Computed values

* amorphous oxide with a metal composition of In:Ga:Zn = 1:1:2, O atom (bonded to 2 Ga and 2 Zn; 3.76 Å from the defect) at an O vacancy with one H 4.8 Å away (charge -1; as H on metal; the missing O was bonded to 1 In and 2 Zn; the metals nearest to the vacant site are In at 1.4 Å, Zn at 2.0 Å, Zn at 2.5 Å, Zn at 3.1 Å and Zn at 3.3 Å): r²SCAN (remark: such values missed their lab check; a learned potential made the glass; metals trap two of the electrons, and in HSE06 such forms are almost never as stable as charge +1) ¹⁷O NMR quadrupolar coupling parameter C_Q 3.19 MHz, asymmetry parameter of the nuclear quadrupole interaction 0.24
* aluminum nitride, nearest-neighbor $\mathrm{Mg_{Al}}$–$\mathrm{Mg_{Al}}$ pair, most favourable atomic arrangement for each defect charge: r²SCAN (remark: not checked against measurements) lowest principal value of the force dipole tensor at defect charge q = 0 (positive when it dilates the crystal) 5.1 eV, intermediate eigenvalue of the elastic dipole tensor in charge state 0 (positive for lattice expansion) 15.6 eV, largest principal value of the elastic dipole tensor in charge state 0 (positive for lattice expansion) 18.6 eV
* polar Pca2_1 Hf$_{0.5}$Zr$_{0.5}$O$_2$(001) slab between two RuAl(110) electrodes held at the same potential, 8 cation planes thick, ordered alloy, CsCl-type RuAl strained to fit the film, abrupt single-domain model, polarization counted from cubic fluorite, with 1/2 O added and 1/2 H added for each outermost cation at its top interface, polarized toward the top interface: r²SCAN+rVV10 (remark: the same calculation in HSE06 missed its lab check) electron barrier height for polarization directed away from the interface 1.63 eV, electron injection barrier at the electrode to which the polarization points 1.84 eV, depth of the valence-band maximum below the electrode Fermi level (P away from the interface) 2.97 eV, p-type SBH (polarization into the interface) 2.76 eV
* V_O near the a-Al$_2$O$_3$/1L-MoS$_2$ interface, at a depth of 2.8 Å in amorphous Al$_2$O$_3$ from interface 2, 3-fold coordinated by Al: HSE06+D3(BJ) (remark: one site in one model) total spin magnetisation in charge state +1 1 Bohr magnetons, shortest Al–Al internuclear distance across the vacancy with defect charge q = +1 3.10 angstrom, maximum Hirshfeld spin moment on a single atom (Al), charge state +1 0.59 Bohr magnetons
* clean Mo(110), C atom (bonded to 3 H and Al) of intact adsorbed AlMeCl2, coverage = 0.89/nm2: r²SCAN on r²SCAN+rVV10 geometries (remark: at best metastable, as a reacted form is lower; a charge-transfer final state, so the main line may lie higher) atoms-in-molecules (AIM) charge on C with the core vacancy present and its charge counted -1.36 e, Bader electrons gained by the adsorbate upon core-hole creation (overestimates the charge transfer) 0.73
* charge-compensated Al/Gd co-doped polar orthorhombic Hf$_{0.5}$Zr$_{0.5}$O$_2$ (Pca2_1) with Al on 3.12% and Gd on 3.12% of cation sites and vacancies on 1.56% of O sites, σ = 0, Hf$_{15}$Zr$_{15}$AlGdO$_{63}$ SQS (one configuration), monodomain, direction 1 = longest axis, direction 3 = +P defined from the fluorite structure: LDA (remark: not checked against measurements) stiffness tensor element c$_{11}$ 372 GPa, stiffness tensor element c$_{22}$ 390 GPa, stiffness tensor element c$_{33}$ 383 GPa, stiffness tensor element c$_{23}$ 134 GPa, stiffness tensor element c$_{13}$ 122 GPa, stiffness tensor element c$_{12}$ 153 GPa
* clean Pd(111), Cl atom (in Cl3Si; bonded to Si; one of 2 alike) of reacted Si2Cl6 (split into Cl3Si (on Pd), 2 × Cl (on Pd) and ClSi (on Pd)), coverage = 0.95/nm2: PBEsol ΔSCF on r²SCAN+rVV10 geometries (remark: not checked against measurements; other products may be lower) Cl 2p3/2 binding energy shift relative to Cl bonded to Si in gas-phase Si$_2$Cl$_6$ (work function of the adsorbate-free surface added) -2.74 eV
* amorphous indium-zinc oxide (2:1 In:Zn), O atom (bonded to 2 In and 2 Zn; 2.76 Å from the defect) at an O vacancy holding two H (charge +2; as one H on metal and a hydroxyl; the missing O was bonded to 2 In and 2 Zn; nearest metals Zn at 2.2 Å, In at 2.2 Å, Zn at 2.3 Å, In at 2.6 Å and In at 2.9 Å): LAK on r²SCAN geometries (remark: such values missed their lab check; a learned potential made the glass; includes a lasting rearrangement of the glass) ¹⁷O NMR quadrupolar coupling parameter C_Q -2.87 MHz